{"compound": "TbRh2Ge2", "space_group": "#139", "system": "(100) slab, 8.2 Å thick film", "method": "DFT (PBEsol)", "WF [eV]": 4.16}
{"compound": "NbFeP", "space_group": "#62", "system": "(010) slab, 3.6 Å thick film", "method": "PET-OMat-S (machine-learned potential)", "surface energy γ [J/m2]": 2.37}